According to DFT-PBEsol, ThPt4Ge12 in Im-3 has a near-Fermi-level density of states (DOS, window half-width ≈ 0.4 eV) of 0.445 states/eV per atom.
According to DFT-r2SCAN, ordered NbW0.5Mo1.5 in Cmmm, orthorhombic has a cell volume per atom of 16.4 Å3/atom.
At the PBEsol+DMFT level, CoFe5Mn2 in I4/mmm, tetragonal shows a maximum long-time d-shell magnetic moment in the paramagnetic phase of 2.978 μB and a largest equal-time local magnetic moment of any d shell of 3.316 μB.
According to PBEsol+D3(BJ), a neutral missing As atom (v(As)) (next to 1 Ga and 3 In) in Ga2In5P4As3 in Cm, monoclinic (42-atom host supercell, chemical potentials taken from the elemental phases) (remark: doubtful: it includes the strain energy of another functional's geometry) has a formation energy of 2.54 eV.
According to DFT-r2SCAN, the (10-10) surface of Y2PdAs2 in P63mc (11.0 Å film) has an E_surf of 1.55 J/m^2.
According to DFT-HSE06, the (010) surface of InAl2As3 in Pmn21 (12.4 Å film) has an E_surf of 0.57 J/m^2.
At the mBEEF level, a neutral missing Mo atom (v(Mo)) (site 5 of 5) in Mo11W in Immm, orthorhombic (24-atom supercell, W-rich conditions) (remark: doubtful: it includes the strain energy of another functional's geometry) shows a formation energy of 3.49 eV.
At the r²SCAN+D3(BJ) level, the (100) surface of K2CdSnS4 in C2 (14.2 Å film) shows an E_surf of 0.36 J/m^2.
According to DFT-HSE06, HgK2SeTe(100) in P21/m, monoclinic (15.9 Å slab) has an electron affinity χ of 2.48 eV.
According to PET-OMat-S (machine-learned potential), ordered SrZnIn1.5Ga1.5 in C2, monoclinic has a formation enthalpy of -0.33 eV/atom.
At the DFT-r2SCAN level, AlIn2N3 in I-4m2, tetragonal shows a cell volume per atom of 13.7 Å3/atom.
At the DFT-PBEsol level, the (110) surface of Sr5AgZn4 in P4/mmm (10.7 Å film) (remark: doubtful) shows a near-Fermi-level density of states (DOS, window half-width ≈ 0.2 eV) of 0.876 states/eV per atom.
According to rVV10, Cl substituting for Se (site 3 of 5) in Hf2Pt2Se5Te3 in Pm (1 in 10) has a ΔE_sub of -0.76 eV.
According to DFT-r2SCAN, Br substituting for Se in YAgOSe in R-3m (1 in 8) has a calculated largest gap near EF of 0.406 eV and a calculated occupied-unoccupied gap of 0.000 eV.
According to DFT-HSE06, the (100) surface of BaAg2Zn2 in I4/mmm (7.1 Å film) (remark: doubtful) has a near-Fermi-level density of states (DOS, window half-width ≈ 0.2 eV) of 0.355 states/eV per atom.
At the PET-OMat-S (machine-learned potential) level, AgCuMg2K2Se4 in P-1, triclinic shows a bulk modulus of 18 GPa.